MS0 gives MoTi2Hf in Immm a mean atomic volume of 18 A^3/atom.
DFT-LDA gives Sn3Si4Ge2C3 in Cm a highest Γ-point phonon frequency of the simulation cell of 720.3 cm⁻¹.
PET-MAD-S 1.6 (machine-learned potential) gives K4H3F in I4/mmm a Hill-averaged shear modulus GH of 13.25 GPa, a Young's modulus E in the Hill approximation of 31.98 GPa, a c11 of 44.41 GPa, a c12 of 5.42 GPa, a c13 of 5.00 GPa and a c33 of 44.05 GPa.
DFT (PBEsol) predicts that Ba2SrCaCu in P4/mmm (on the lattice of Ba2SrCaAg) has a D(E) averaged from about 0.2 eV below to about 0.2 eV above EF of 0.950 states/eV per atom, a direction-averaged ωp of 2.276 eV, an intraband plasma energy for polarisation parallel to the basal plane of 2.302 eV, a free-carrier plasma energy in the c direction of 2.222 eV, a ρ0λ averaged over transport directions of 36.49 10⁻¹⁶ Ω m² and an ab-plane ρ × λ of 36.86 10⁻¹⁶ Ω m².
HSE06 hybrid DFT gives KCl2F in P4/mmm a calculated band gap Eg of 3.8 eV.
r2SCAN meta-GGA predicts that AgZnAsO4 in I-4 has a lowest zone-center optical phonon frequency (negative if imaginary) of 53.93 cm⁻¹, an average high-frequency dielectric constant of 3.447, a static refractive index n(0) averaged over directions of 1.857 and a ne − no of -0.064.
BEEF-vdW gives SnNi2La2 in Immm a mean atomic volume of 23 A^3/atom.
optB88-vdW predicts that Ga2CdNb in P4/mmm has a lowest zone-center optical phonon frequency (negative if imaginary) of 120.9 cm⁻¹.
PET-OMat-S (machine-learned potential) gives RuTa5 in C2/m (+3% [010] uniaxial strain, lateral dimensions fixed) an E_strain of 14.20 meV atom⁻¹ and a uniaxial stress (tension positive) of 8.478 GPa.
r2SCAN+D3(BJ) predicts that ordered SiS0.5Te1.5 in Cm has a mass per unit volume of 3.944 g/cm^3, a mean nearest-neighbour distance of 2.335 Å, an a-axis length of 11.76 Å, a unit-cell edge length b of 6.164 Å, a c-axis length of 6.462 Å and a β (conventional cell) of 122.1 degrees.
HISS gives W3Ta2HfC6 in P4/mmm a D(E) averaged from about 0.4 eV below to about 0.4 eV above EF of 0.291 states/eV per atom.
DFT (PBEsol) gives ordered Sr0.5Ca0.5AgGa in P-3m1 a c33 of 49.56 GPa, a c44 of 21.38 GPa, a VRH Poisson's ratio of 0.299, a vL (polycrystal) of 3.695 km s⁻¹, an isotropic aggregate VS of 1.977 km s⁻¹ and a Debye temperature from elastic wave velocities of 230.9 K.